First-principles data

Calculations on the reaction O-H* + Hf(NMe2)4 → O-Hf(NMe2)3* + HNMe2 (Hf(NMe2)4 = tetrakis(dimethylamido)hafnium) at a full inhibitor layer of (dimethylamino)trimethylsilane (bound by SiMe3(NMe2) + H* → SiC3H9* + C2H7N; 2.7 per nm²), less one molecule per cell, on a-WO<sub>3</sub> surface (4.1 OH nm⁻²) representing the native oxide of tungsten (1.46 nm² cell) with rev-vdW-DF2//r²SCAN+rVV10 (remark: not checked against measurements; may be too low, as electrons probably enter the slab's coarsely sampled conduction band; one patch of a glass that a learned potential made; the top may be a constrained point on the way into the layer) yield a saddle-point energy relative to the isolated reactants of 0.67 eV and a transition-state destabilization by the inhibitor (positive if raised), inhibited minus uninhibited surface at their respective best sites of 1.77 eV.
With optB88-vdW//rev-vdW-DF2, we obtain for CHC-covered Si-terminated NbSi<sub>2</sub>(10-12) (1.53 nm² cell) (remark: not checked against measurements) an average formation energy per adsorbate at a coverage of 0.7 nm⁻², relative to gas-phase CH<sub>4</sub> and H<sub>2</sub> of 2.09 eV, an average formation energy per adsorbate at a coverage of 2.6 nm⁻², relative to gas-phase CH<sub>4</sub> and H<sub>2</sub> of 2.26 eV, an average formation energy per adsorbate at a coverage of 3.3 nm⁻², relative to gas-phase CH<sub>4</sub> and H<sub>2</sub> of 2.31 eV and an average formation energy per adsorbate at a coverage of 3.9 nm⁻², relative to gas-phase CH<sub>4</sub> and H<sub>2</sub> of 2.40 eV.
Calculations on an In atom (neighbours O at 2.03, 2.09, 2.10, 2.19 and 2.28 Å; nearest metal Zn at 3.12 Å; 4.41 Å from the defect) at an O vacancy holding two H (charge +1; as H2; the missing O was bonded to 3 Ga; nearest metals Ga at 1.9 Å, Ga at 2.4 Å, Ga at 2.8 Å, Ga at 3.0 Å and Ga at 3.2 Å) in amorphous In-Ga-Zn oxide (In:Ga:Zn = 1:4:1) with HSE06 on r²SCAN geometries (remark: a learned potential made the glass; this form is never the stable one in HSE06) yield a s contribution to the local spin moment in the PAW sphere of 0.003 electrons, a p spin population ρ<sub>p</sub> inside the atom's PAW sphere of 0.002 electrons and a n<sub>d</sub>↑ − n<sub>d</sub>↓ in the atom's PAW sphere of 0.001 electrons.
With ωB97X-D3(BJ), we obtain for gaseous Cu(allyl)2 (name: bis(allyl)copper) a shortest Cu–C bond length (central atom to ligand) of 2.044 Å, a longest center-to-ligand Cu–C distance of 2.368 Å and an allyl-Cu-allyl angle of 165 degrees.
Calculations on the loss of one H atom from adsorbed C<sub>2</sub>H<sub>5</sub> to the Ir(211) surface, leaving C<sub>2</sub>H<sub>4</sub>* and H* with RPBE//rev-vdW-DF2 yield an E<sub>TS</sub> − E<sub>IS</sub>, with the adsorbed reactant as initial state of 0.37 eV.
With TASK, we obtain for near-interfacial V_O in an amorphous HfO<sub>2</sub>/InGaZnO<sub>4</sub> bilayer, both layers amorphous (1.1 Å into the amorphous HfO2 from interface 1) (remark: one site in one model; one charge is only metastable; a nearby site is lower; a lower state of another sort isn't counted; a lower structure may be missing; the same calculation in HSE06 missed its lab check) a +2/+1 CTL referenced to the VBM of amorphous InGaZnO<sub>4</sub> of 3.06 eV.
Calculations on an H atom (neighbours In at 1.84 Å (which has 4 O), In at 2.34 Å (5 O); nearest O at 2.51 and 2.78 Å) at an O vacancy holding one H (charge +1; as H on metal; the missing O was bonded to 2 In, 1 Ga and 1 Zn; nearest metals In at 2.1 Å, In at 2.3 Å, Ga at 2.3 Å, Zn at 3.0 Å and Zn at 3.4 Å) in amorphous indium gallium zinc oxide with an atomic ratio of In:Ga:Zn = 2:1:3 with HSE06 on r²SCAN geometries (remark: such values missed their lab check, which had only other elements; a learned potential made the glass) yield a ²H quadrupolar coupling constant (C_Q) of 0.040 MHz and an asymmetry η<sub>Q</sub> of the quadrupole coupling tensor of 0.21.
With ωB97M-V//r²SCAN+rVV10 with a CCSD(T) cluster correction, we obtain for the reaction OH* + EtSH → SEt* + H2O (EtSH = ethanethiol) on SiOCH, modeled as methylated amorphous SiO<sub>2</sub> with 2.8 Si-CH<sub>3</sub> and 1.4 OH per nm² (1.45 nm² cell) (remark: r2SCAN+rVV10 missed its lab check on barriers; one patch of a glass that a learned potential made; the slab may have a lower form) a saddle-point energy relative to the isolated reactants of 1.28 eV.
Calculations on the reaction HfCp2Me2 → Hf(C5H5)2Me* + Me* (HfCp2Me2 = bis(cyclopentadienyl)dimethylhafnium) on hydroxylated monoclinic ZrO2(-111), with 4.5 bridging OH per nm² (1.33 nm² cell) with optB88-vdW//r²SCAN+rVV10 (remark: r2SCAN+rVV10 missed its lab check on barriers; a lower path may exist) yield a saddle-point energy relative to the isolated reactants of -0.54 eV.
With HSE06, we obtain for a Si dangling bond (backed by two Si and one Ge, a model of the Pb1 centre) near the interface of SiO<sub>2</sub>/Si<sub>0.5</sub>Ge<sub>0.5</sub>(001) interface with the Si<sub>0.5</sub>Ge<sub>0.5</sub> strained to Si (1.0 Å into the Si0.5Ge0.5 from interface 1, total charge +1, reaction: Si-H → bare Si + H in a nearby bond) (remark: one path at one site in one model; this method missed its lab check) an activation energy for the reverse reaction, E<sub>a</sub>,r of 0.60 eV.
Calculations on one HCl molecule in methylated silica glass (SiCOH) with equal numbers of methyl groups and Si atoms (simulation cell Si<sub>22</sub>C<sub>22</sub>O<sub>33</sub>H<sub>66</sub>) (at one cell's lowest site, centred 1.41 Å from the nearest atom of the undisturbed glass, closest contact H to O 1.78 Å, at rest) with r²SCAN+rVV10 (remark: the glass is a bond-switching model) yield a sum of the net Bader charges of the molecule's atoms of -0.02 e, a molecular bond length of 1.310 Å, a maximum host-atom displacement of 3.13 Å and a strain energy of the glass network of 0.08 eV.
Calculations on the aqueous cleavage of the Si-H bond of SiH(SiH3)2-H (a cluster model of silicon) by water (helped by H3PO4) (3 further explicit waters, etchant at 1 mol/L, direct path with no adduct) with ωB97M-V/C-PCM//B3LYP-D4 (remark: this method missed its lab check) yield a free energy of the pre-reaction complex with respect to the isolated reactants at 25 °C of 34.4 kJ mol⁻¹, a Gibbs free energy of activation for Si–O bond formation, Si–H bond cleavage and 4 H transfers at 25 °C relative to the separated reactants of 142.9 kJ mol⁻¹ and a ΔG of the product complex vs. separated reactants (25 °C) of -16.8 kJ mol⁻¹.
Calculations on slip by 1/6[11-2] on (111) in ZnTe (space group F-43m) (in the glide set, with 2×10²⁰ free holes per cm³) with HSE06 on r²SCAN geometries (remark: not checked against measurements) yield an unstable SFE with out-of-plane relaxation only of 568 mJ/m² and a generalized stacking fault energy (GSFE) at the end of the slip path, relaxed only normal to the fault plane of 16.7 mJ/m².
With r²SCAN, we obtain for a Ga atom (with a share of the trapped electrons; neighbours O at 1.88, 1.88, 1.90, 2.07 and 2.09 Å; nearest metal In at 2.93 Å; 2.24 Å from the defect) at an O vacancy (charge 0; the missing O was bonded to 3 In and 1 Ga; nearest metals In at 1.7 Å, In at 2.2 Å, Ga at 2.2 Å, In at 2.3 Å and Ga at 3.5 Å) in non-crystalline InGaZnO<sub>4</sub> (remark: not checked against measurements; a learned potential made the glass; it may ionize in a larger cell; with the core hole its sign may differ) an initial-state Ga 1s core-level shift (CLS) from the mean Ga binding energy in the defect-free film of -0.02 eV and an initial-state Ga 1s core-level binding energy shift relative to the same atom in the defect-free structure of 0.25 eV.
With B2GP-PLYP-D3(BJ)//ωB97X-D3(BJ), we obtain for the dissociative attachment process e + CH<sub>2</sub>Cl<sub>2</sub> → Cl + CH<sub>2</sub>Cl⁻ in the gas phase (remark: not checked against measurements) a thermochemical onset at 0 K of 2.69 eV.
Calculations on Si on the C site neighboring an interstitial H atom (Si<sub>C</sub>–H<sub>i</sub>) in 4H-silicon carbide (space group P6<sub>3</sub>mc, hexagonal) (4H polytype, charge 0, spin 1/2, on the hexagonal site of C, about Cs symmetry, nucleus: Si with 4 C at 1.87 to 1.89 Å, 6.48 Å from the atom with the most spin) with DD-PBE0 on HSE06 geometries (remark: this charge is never the stable one; the isotropic part lacks core polarization) yield a ²⁹Si Fermi contact term of -19.5 MHz and a ²⁹Si anisotropic hyperfine parameter b (with A∥ = a + 2b) of -1.51 MHz.